According to DFT (PBEsol), the Co solute atom at the (111) surface of cubic Ir (iridium) (Fm-3m) (close-packed B step (triangular riser) of the non-reconstructed (332) vicinal face, 12.5 Å terrace width, Co line density 1 per 8.1 Å of step) (remark: the same calculation in r2SCAN+rVV10 missed its lab check) has a binding energy to the step (from its best terrace site to its best step site, positive if it gathers at steps) of 0.34 eV, a change in the step energy per length (on moving the Co from the terrace to the step) of -42 meV/Å, a log10 of the ratio of its best step site's occupancy to its best terrace site's (dilute Boltzmann estimate at 25 °C) of 5.8, a log10 of the ratio of its best step site's occupancy to its best terrace site's (dilute Boltzmann estimate at 200 °C) of 3.6 and a log10 of the ratio of its best step site's occupancy to its best terrace site's (dilute Boltzmann estimate at 400 °C) of 2.5.
According to DFT (PBEsol), the solute Ag on the (110) surface of W (Im-3m) (unreconstructed, with the step along [1-11], on the vicinal (5 4 -1) surface with terraces 11.6 Å wide, one Ag per 8.2 Å of step) (remark: the same calculation in r2SCAN+rVV10 missed its lab check) has a binding energy to the step (from its best terrace site to its best step site, positive if it gathers at steps) of 0.43 eV, a change in the step energy per length (on moving the Ag from the terrace to the step) of -52 meV/Å, a log10 of the ratio of its best step site's occupancy to its best terrace site's (dilute Boltzmann estimate at 25 °C) of 7.2, a log10 of the ratio of its best step site's occupancy to its best terrace site's (dilute Boltzmann estimate at 200 °C) of 4.6 and a log10 of the ratio of its best step site's occupancy to its best terrace site's (dilute Boltzmann estimate at 400 °C) of 3.2.
According to DFT (PBEsol), adsorbed atomic I on the (100) surface of Cu (Fm-3m) (unreconstructed, with the step along [011], on the vicinal (9 -1 1) surface with terraces 11.4 Å wide, one I per 7.6 Å of step) (remark: the same calculation in r2SCAN+rVV10 missed its lab check; the binding is too near zero to tell its sign) has a binding energy to the step (from its best terrace site to its best step site, positive if it gathers at steps) of 0.04 eV, a change in the step energy per length (on moving the I from the terrace to the step) of -6 meV/Å, a log10 of the ratio of its best step site's occupancy to its best terrace site's (dilute Boltzmann estimate at 25 °C) of 0.7, a log10 of the ratio of its best step site's occupancy to its best terrace site's (dilute Boltzmann estimate at 200 °C) of 0.5 and a log10 of the ratio of its best step site's occupancy to its best terrace site's (dilute Boltzmann estimate at 400 °C) of 0.3.